Simulation summary

We ran DFT (PBEsol) on SnGeSi₂O₈ (P1, triclinic) and found that its energy of mixing from GeSiO4 and SnSiO4 in the Pc structure is -1.473 meV/atom.

When a tin atom occupying a silicon lattice site (Sn_Si) (site 2 of 2) in MgBeSi₂As₄ (I4̄, tetragonal) (1/16 substitution) is calculated with r2SCAN meta-GGA, the substitution energy is 0.02 eV.

We ran HISS on the (001) surface of Y3Sc2 (C2/c) (12.4 Å film) and found that its work function is 3.09 eV.

When a (110)-oriented B₂PAs surface (I4̄2d, tetragonal) (11.5 Å thick film) is calculated with DFT (PBEsol), the ionization energy is 5.35 eV.

When Sc₆Ru₅Fe (Immm, orthorhombic) is calculated with MGGAC (remark: doubtful: the cells may be in different spin or electronic states, so their differences needn't come from the stated change), the density of states within about 0.4 eV of the Fermi level is 0.691 states/eV per atom, the spin polarisation near the Fermi level is -32.22 % and the largest spin moment on one atom is 3.073 μB.

We ran HSE06 hybrid DFT on a neutral Se interstitial in WMo3SSe7 (P3m1) (36-atom cell) and found that its computed widest gap near the Fermi level is 0.723 eV and its computed gap between filled and empty levels is 0.723 eV.

When La₂Rh₂In (P4/mbm, tetragonal) is calculated with r2SCAN meta-GGA, the lattice constant a is 7.666 Å, the lattice constant c is 3.980 Å, the density is 8.497 g/cm³, the mean distance to the nearest neighbour is 2.907 Å and the shortest distance between two atoms is 2.889 Å.

We ran DFT-LDA on PdCuBr₆ (C2/m, monoclinic) and found that its density of states within about 0.4 eV of the Fermi level is 0.652 states/eV per atom.

When BaEu₃Ti₄O₁₀ (I4/mmm, tetragonal) is calculated with r2SCAN meta-GGA, the volume is 13.3 Å³/atom.

When a neutral cobalt monovacancy (V_Co) (next to 6 Co) in TiNb₃Co₇Cu (Cm, monoclinic) (supercell size: 36 atoms, reference: pure elements) is calculated with PET-OMat-S (machine-learned potential), the defect formation energy is 2.09 eV.

When a (010)-oriented Y₆C₂PS₃ surface (C2/m, monoclinic) (11.3 Å thick film) is calculated with MACE-MPA-0 (machine-learned potential), the surface energy is 1.60 J/m2.

When Ti₅Ni₃Pd₃Al (Imm2, orthorhombic) is calculated with PET-OMat-S (machine-learned potential), the energy of formation is -0.49 eV/atom.